Simulation summary

r²SCAN gives Si: silicon with 3 B added and 2 Si removed, in charge state −1, structure 1fcb0b an energy difference ΔE with respect to the starting configuration of -1.11 eV.
PBEsol predicts that HfO2: the (−111) surface of monoclinic HfO2 with 3 O and 2 H added, structure 928abb has an energy difference ΔE with respect to the starting configuration of -1.55 eV.